Simulation summary

At the r²SCAN level, B substituting for Ga adjacent to an interstitial H atom in zincblende GaAs (charge -1, atom: As with 1 B at 2.13 Å and 3 Ga at 2.45 to 2.48 Å, 2.1 Å from the defect) shows a Bader charge of As (ground state) of -0.55 e and a change in the Bader charge of As (from the perfect crystal) of 0.12 e.
According to r²SCAN, an In antisite on the As site in CuAu-I ordered InGaAs2 in P-4m2 ((001) layers occupied alternately by In and Ga (in practice a mostly random solid solution), charge q = 0) has a Bader charge of As (one atom 4.7 Å from the defect's centre) of -0.69 e.
At the r²SCAN level, As substituting for N adjacent to a missing N atom in hexagonal GaN (charge +1, atom: As with 4 Ga at 2.26 to 2.29 Å, part of the defect) shows a Bader charge of As (ground state) of -0.92 e.
According to r²SCAN, As substituting for Si in alpha-quartz SiO2 (charge -1, atom: As with 4 O at 1.83 to 1.94 Å, part of the defect) has a Bader charge of As (ground state) of 1.86 e.